First-principles data

When a neutral vacancy on the In sublattice (site 2 of 2) in InGaTe2 (P2/m) (24-atom host supercell, chemical potentials taken from the elemental phases) is calculated with SevenNet-l3i5 (machine-learned potential), the energy of formation is 0.70 eV.

When a 2D sheet of 1T-hafnium disulfide (P-3m1) (2 ML) is calculated with DFT-HSE06, the valence band maximum below the vacuum level is 6.97 eV.